Computed values

At the DFT-HSE06 level, Pt2SnGeSe2 (P21) (-4.5% biaxial strain in the (001) plane) shows a theoretical smallest valence-to-conduction band gap at the same k-point of 1.482 eV, a total energy per atom referenced to zero strain of 77.06 meV/atom and a mean biaxial stress (tension positive) of -14.77 GPa.